First-principles data

r2SCAN+rVV10//rev-vdW-DF2 gives the reaction MoO2(acac)2(g) + 4 NH3(g) → Mo(s) + 4 HCN(g) + 6 CO(g) + 11 H2(g) (acac: acetylacetonate) (remark: this method missed its lab check, putting depositions too far uphill) a reaction energy (electronic) of 20.99 eV, a ΔG at 200 °C with each gas at 1 bar of 7.53 eV, a ΔG at 300 °C with each gas at 1 bar of 5.31 eV and a ΔG at 400 °C with each gas at 1 bar of 3.08 eV.

rev-vdW-DF2 predicts that the reaction Ru(CH3)Cp(CO)2(g) + 5 NH3(g) → Ru(s) + 5 HCN(g) + 2 CO(g) + 7 H2(g) + CH4(g) (remark: this method missed its lab check, putting depositions too far uphill) has a reaction energy (electronic) of 11.01 eV, a ΔG at 200 °C with each gas at 1 bar of 3.37 eV, a ΔG at 300 °C with each gas at 1 bar of 2.16 eV and a ΔG at 400 °C with each gas at 1 bar of 0.93 eV.

RPBE//rev-vdW-DF2 predicts that the reaction 1/2 [RhCl(PF3)2]2(g) + 1/6 SiH4(g) → Rh(s) + 2 PF3(g) + 1/6 SiCl2(g) + 2/3 HCl(g) (remark: this method missed its lab check, putting depositions too far uphill) has a reaction energy (electronic) of 0.89 eV, a ΔG at 200 °C with each gas at 1 bar of -0.90 eV, a ΔG at 300 °C with each gas at 1 bar of -1.24 eV and a ΔG at 400 °C with each gas at 1 bar of -1.57 eV.

RPBE//rev-vdW-DF2 gives the reaction Ta(CH3O)5(g) + 2 SiH4(g) → TaSi2(s) + 5 CO(g) + 23/2 H2(g) (remark: this method missed its lab check, putting depositions too far uphill) a reaction energy (electronic) of 8.99 eV, a ΔG at 200 °C with each gas at 1 bar of -1.05 eV, a ΔG at 300 °C with each gas at 1 bar of -2.73 eV and a ΔG at 400 °C with each gas at 1 bar of -4.43 eV.

optB88-vdW//rev-vdW-DF2 gives the reaction 3 IrCp(CO)2(g) + 5 SiH3N(CH3)2(g) → Ir3Si5(s) + 4 CpH(g) + 5 HCN(g) + 6 CO(g) + 31/2 H2(g) (remark: this method missed its lab check, putting depositions too far uphill) a reaction energy (electronic) of 11.74 eV, a ΔG at 200 °C with each gas at 1 bar of -4.72 eV, a ΔG at 300 °C with each gas at 1 bar of -7.56 eV and a ΔG at 400 °C with each gas at 1 bar of -10.42 eV.

rev-vdW-DF2 predicts that the reaction TiCl4(g) + 5/2 SiHCl3(g) + 3/2 H2(g) → TiSi(s) + 3/2 SiCl4(g) + 11/2 HCl(g) (remark: this method missed its lab check, putting depositions too far uphill) has a reaction energy (electronic) of 4.36 eV, a ΔG at 200 °C with each gas at 1 bar of 3.21 eV, a ΔG at 300 °C with each gas at 1 bar of 2.98 eV and a ΔG at 400 °C with each gas at 1 bar of 2.75 eV.

r2SCAN+rVV10//rev-vdW-DF2 predicts that the reaction NiCp(NO)(g) + 2 SiH3CH3(g) → NiSi2(s) + CpH(g) + 3/2 H2(g) + NO(g) + 2 CH4(g) (remark: this method missed its lab check, putting depositions too far uphill) has a reaction energy (electronic) of -1.12 eV, a ΔG at 200 °C with each gas at 1 bar of -2.41 eV, a ΔG at 300 °C with each gas at 1 bar of -2.69 eV and a ΔG at 400 °C with each gas at 1 bar of -2.96 eV.

r2SCAN+rVV10//rev-vdW-DF2 predicts that the reaction 3/2 NiAl(s) + Ni(CH2CHCH2)Cp(g) → 1/2 Ni5Al3(s) + 11/2 C(s) + 5/2 CH4(g) (remark: this method missed its lab check, putting depositions too far uphill) has a reaction energy (electronic) of -4.73 eV, a ΔG at 200 °C with each gas at 1 bar of -5.43 eV, a ΔG at 300 °C with each gas at 1 bar of -5.56 eV and a ΔG at 400 °C with each gas at 1 bar of -5.68 eV.

rev-vdW-DF2 gives the reaction TiCl4(g) + 4 SiH3CH3(g) → TiSi2(s) + 2 SiCl2(g) + 4 H2(g) + 4 CH4(g) (remark: this method missed its lab check, putting depositions too far uphill) a reaction energy (electronic) of 1.35 eV, a ΔG at 200 °C with each gas at 1 bar of -1.35 eV, a ΔG at 300 °C with each gas at 1 bar of -1.90 eV and a ΔG at 400 °C with each gas at 1 bar of -2.45 eV.

rev-vdW-DF2 gives the reaction 1/2 [Ta(CH3O)5]2(g) + 8 AlH3(N(CH3)3)(g) → Al3Ta(s) + 5 AlH2(CH3O)(g) + 8 N(CH3)3(g) + 7 H2(g) (remark: this method missed its lab check, putting depositions too far uphill) a reaction energy (electronic) of 3.86 eV, a ΔG at 200 °C with each gas at 1 bar of -4.46 eV, a ΔG at 300 °C with each gas at 1 bar of -6.04 eV and a ΔG at 400 °C with each gas at 1 bar of -7.62 eV.

r2SCAN+rVV10//rev-vdW-DF2 gives the reaction Al(CH3CH(CH2)CH3)3(g) + Ni(EtCp)2(g) → NiAl(s) + 2 cyclo[C(CHCH3)CHCHCHCH](g) + 3 CH3C(CH2)CH3(g) + 5/2 H2(g) (remark: this method missed its lab check, putting depositions too far uphill) a reaction energy (electronic) of 3.06 eV, a ΔG at 200 °C with each gas at 1 bar of -1.50 eV, a ΔG at 300 °C with each gas at 1 bar of -2.30 eV and a ΔG at 400 °C with each gas at 1 bar of -3.11 eV.

r2SCAN+rVV10//rev-vdW-DF2 gives the reaction 9/2 Mo(s) + CH3CH2I(g) → 2 Mo2C(s) + 1/2 MoI2(s) + 5/2 H2(g) (remark: not checked against measurements) a reaction energy (electronic) of -0.96 eV, a ΔG at 200 °C with each gas at 1 bar of -2.08 eV, a ΔG at 300 °C with each gas at 1 bar of -2.20 eV and a ΔG at 400 °C with each gas at 1 bar of -2.33 eV.

r2SCAN+rVV10//rev-vdW-DF2 gives the reaction Al(CH3CH(CH2)CH3)3(g) + CoCp(CO)2(g) → CoAl(s) + CpH(g) + CH3CH(CH3)CH3(g) + 2 CH3C(CH2)CH3(g) + 2 CO(g) (remark: this method missed its lab check, putting depositions too far uphill) a reaction energy (electronic) of 1.40 eV, a ΔG at 200 °C with each gas at 1 bar of -1.66 eV, a ΔG at 300 °C with each gas at 1 bar of -2.25 eV and a ΔG at 400 °C with each gas at 1 bar of -2.83 eV.

RPBE//rev-vdW-DF2 gives the reaction Co(Me-amd)2(g) + Si2H6(g) → CoSi2(s) + HMe-amd(g) + CH3NCNCH3(g) + 1/2 C2H4(g) + 3 H2(g) (HMe-amd: N,N'-dimethylacetamidine, Me-amd: N,N'-dimethylacetamidinate) (remark: this method missed its lab check, putting depositions too far uphill) a reaction energy (electronic) of -1.38 eV, a ΔG at 200 °C with each gas at 1 bar of -3.45 eV, a ΔG at 300 °C with each gas at 1 bar of -3.85 eV and a ΔG at 400 °C with each gas at 1 bar of -4.25 eV.

r2SCAN+rVV10//rev-vdW-DF2 predicts that the reaction 3/4 NiSi(s) + SiH3Cl(g) → 3/4 NiSi2(s) + 1/4 SiCl4(g) + 3/2 H2(g) (remark: not checked against measurements) has a reaction energy (electronic) of -0.25 eV, a ΔG at 200 °C with each gas at 1 bar of -0.59 eV, a ΔG at 300 °C with each gas at 1 bar of -0.65 eV and a ΔG at 400 °C with each gas at 1 bar of -0.71 eV.

RPBE//rev-vdW-DF2 gives the reaction of gaseous MoF5 with 13/2 SiHCl3(g) to give solid MoSi2, 13/4 SiCl4(g), 5/4 SiF4(g) and 13/2 HCl(g) (remark: this method missed its lab check, putting depositions too far uphill) a reaction energy (electronic) of -1.54 eV, a ΔG at 200 °C with each gas at 1 bar of -3.11 eV, a ΔG at 300 °C with each gas at 1 bar of -3.42 eV and a ΔG at 400 °C with each gas at 1 bar of -3.73 eV.

optB88-vdW//rev-vdW-DF2 predicts that the reaction 2 Ru(C6H6)(chd)(g) + 3 SiH4(g) → Ru2Si3(s) + 4 C6H6(g) + 8 H2(g) (chd: 1,3-cyclohexadiene) (remark: this method missed its lab check, putting depositions too far uphill) has a reaction energy (electronic) of -5.46 eV, a ΔG at 200 °C with each gas at 1 bar of -10.05 eV, a ΔG at 300 °C with each gas at 1 bar of -10.87 eV and a ΔG at 400 °C with each gas at 1 bar of -11.71 eV.

rev-vdW-DF2 predicts that the reaction 5 Al(C2H5)3(g) + TiCl4(g) → TiAl(s) + 4 Al(C2H5)2Cl(g) + 7/2 C2H4(g) + 7/2 C2H6(g) (remark: this method missed its lab check, putting depositions too far uphill) has a reaction energy (electronic) of -0.40 eV, a ΔG at 200 °C with each gas at 1 bar of -3.62 eV, a ΔG at 300 °C with each gas at 1 bar of -4.27 eV and a ΔG at 400 °C with each gas at 1 bar of -4.89 eV.

RPBE//rev-vdW-DF2 gives the reaction IrCl(CO)3(g) + 1/2 [AlI3]2(g) → Ir(s) + AlClI2(g) + 3 CO(g) + 1/2 I2(g) (remark: this method missed its lab check, putting depositions too far uphill) a reaction energy (electronic) of 2.33 eV, a ΔG at 200 °C with each gas at 1 bar of 0.11 eV, a ΔG at 300 °C with each gas at 1 bar of -0.31 eV and a ΔG at 400 °C with each gas at 1 bar of -0.72 eV.

RPBE//rev-vdW-DF2 predicts that the reaction 3 Mo(CO)6(g) + SiH3N(CH3)2(g) → Mo3Si(s) + CH3NCH2(g) + 18 CO(g) + 2 H2(g) (remark: this method missed its lab check, putting depositions too far uphill) has a reaction energy (electronic) of 13.58 eV, a ΔG at 200 °C with each gas at 1 bar of 0.96 eV, a ΔG at 300 °C with each gas at 1 bar of -1.41 eV and a ΔG at 400 °C with each gas at 1 bar of -3.76 eV.

optB88-vdW//rev-vdW-DF2 predicts that the reaction RuCp2(g) + 1/2 Si2H6(g) → RuSi(s) + 2 CpH(g) + 1/2 H2(g) (remark: this method missed its lab check, putting depositions too far uphill) has a reaction energy (electronic) of -1.24 eV, a ΔG at 200 °C with each gas at 1 bar of -1.93 eV, a ΔG at 300 °C with each gas at 1 bar of -2.08 eV and a ΔG at 400 °C with each gas at 1 bar of -2.23 eV.